r2SCAN with spin-orbit coupling gives Cu2HgI4 in I-4 a spin-orbit split-off energy ΔSO (r2SCAN) of 0.413 eV, a r2SCAN spin splitting at the valence band maximum of 1 meV, an αR (VBM, r2SCAN) of 0.07 eV Å, a CB-edge spin splitting Δc from r2SCAN of 1 meV and a r2SCAN Rashba coefficient αR at the CBM of 0.15 eV Å.
r2SCAN with spin-orbit coupling predicts that Sr2Mg7As6 in #148 has a spin-orbit split-off energy ΔSO (r2SCAN) of 0.281 eV, a r2SCAN spin splitting at the valence band maximum of 0.000 meV, an αR (VBM, r2SCAN) of 0.00 eV Å, a CB-edge spin splitting Δc from r2SCAN of 0.000 meV and a r2SCAN Rashba coefficient αR at the CBM of 0.00 eV Å.
r2SCAN with spin-orbit coupling gives HgGeSe3 in #20 a spin-orbit split-off energy ΔSO (r2SCAN) of 0.361 eV, a r2SCAN spin splitting at the valence band maximum of 3 meV, an αR (VBM, r2SCAN) of 0.16 eV Å, a fraction of the valence-band-edge spin texture along a single axis (r2SCAN) of 80 % and an overall single-axis fraction of the VBM spin texture (r2SCAN) of 80 %.
r2SCAN with spin-orbit coupling predicts that BaGaSnH in #164 has a spin-orbit split-off energy ΔSO (r2SCAN) of 0.368 eV, a r2SCAN spin splitting at the valence band maximum of 0.000 meV, an αR (VBM, r2SCAN) of 0.00 eV Å, a CB-edge spin splitting Δc from r2SCAN of 0.000 meV and a r2SCAN Rashba coefficient αR at the CBM of 0.00 eV Å.
r2SCAN with spin-orbit coupling gives stannite-type Cu2ZnSiTe4 a spin-orbit split-off energy ΔSO (r2SCAN) of 0.514 eV, a r2SCAN spin splitting at the valence band maximum of 0.000 meV, an αR (VBM, r2SCAN) of 0.15 eV Å, a CB-edge spin splitting Δc from r2SCAN of 21 meV and a r2SCAN Rashba coefficient αR at the CBM of 0.54 eV Å.
r2SCAN with spin-orbit coupling gives NaMgSb in F-43m a spin-orbit split-off energy ΔSO (r2SCAN) of 0.596 eV, a r2SCAN spin splitting at the valence band maximum of 0.000 meV, a CB-edge spin splitting Δc from r2SCAN of 0.000 meV, a r2SCAN Rashba coefficient αR at the CBM of 0.00 eV Å and a r2SCAN VBM valley splitting of 0.000 meV.
r2SCAN with spin-orbit coupling predicts that Ca2MgTe2I2 in #166 has a spin-orbit split-off energy ΔSO (r2SCAN) of 0.352 eV, a r2SCAN spin splitting at the valence band maximum of 0.000 meV, an αR (VBM, r2SCAN) of 0.00 eV Å, a CB-edge spin splitting Δc from r2SCAN of 0.000 meV and a r2SCAN Rashba coefficient αR at the CBM of 0.00 eV Å.
r2SCAN with spin-orbit coupling predicts that chalcopyrite CuGaTe2 has a spin-orbit split-off energy ΔSO (r2SCAN) of 0.550 eV, a r2SCAN spin splitting at the valence band maximum of 1 meV, an αR (VBM, r2SCAN) of 0.10 eV Å, a fraction of the valence-band-edge spin texture along a single axis (r2SCAN) of 50 % and an overall single-axis fraction of the VBM spin texture (r2SCAN) of 50 %.
r2SCAN with spin-orbit coupling gives Li2Hg2GeTe5 in C2 a spin-orbit split-off energy ΔSO (r2SCAN) of 0.768 eV, a r2SCAN spin splitting at the valence band maximum of 25 meV, an αR (VBM, r2SCAN) of 0.73 eV Å, a fraction of the valence-band-edge spin texture along a single axis (r2SCAN) of 95 % and an overall single-axis fraction of the VBM spin texture (r2SCAN) of 85 %.
r2SCAN with spin-orbit coupling gives Li2HgGeTe4 in #82 a spin-orbit split-off energy ΔSO (r2SCAN) of 0.811 eV, a r2SCAN spin splitting at the valence band maximum of 2 meV, an αR (VBM, r2SCAN) of 0.11 eV Å, a fraction of the valence-band-edge spin texture along a single axis (r2SCAN) of 50 % and an overall single-axis fraction of the VBM spin texture (r2SCAN) of 50 %.
r2SCAN with spin-orbit coupling gives LuSeI in #59 a spin-orbit split-off energy ΔSO (r2SCAN) of 0.705 eV, a r2SCAN spin splitting at the valence band maximum of 0.000 meV, an αR (VBM, r2SCAN) of 0.00 eV Å, a CB-edge spin splitting Δc from r2SCAN of 0.000 meV and a r2SCAN Rashba coefficient αR at the CBM of 0.00 eV Å.
r2SCAN with spin-orbit coupling predicts that Cd6PdO8 in #225 has a spin-orbit split-off energy ΔSO (r2SCAN) of 0.068 eV, a r2SCAN spin splitting at the valence band maximum of 0.000 meV, an αR (VBM, r2SCAN) of 0.00 eV Å, a CB-edge spin splitting Δc from r2SCAN of 0.000 meV and a r2SCAN Rashba coefficient αR at the CBM of 0.00 eV Å.